Within r²SCAN+rVV10, Br8K6Sn in #148 is found to have a specific heat at constant volume at 298 K of 0.370 J/(g K).
In the lab, TaSi2 (P6222) shows a linear thermal expansion coefficient of 8.9 10⁻⁶/K (hexagonal, in the basal plane, 293 to 1273 K) and a linear thermal expansion coefficient of 8.8 10⁻⁶/K (along c, mean up to 950 C, X-ray lattice parameters). C40 TaSi2 in P6222 was studied in r2SCAN, where its coefficient of thermal expansion (CTE) in the a direction at 300 K equals 7.2 ppm/°C, its thermal expansion coefficient along the b axis at 300 K equals 7.2 ppm/°C and its c-axis CTE at 300 K equals 7.1 ppm/°C.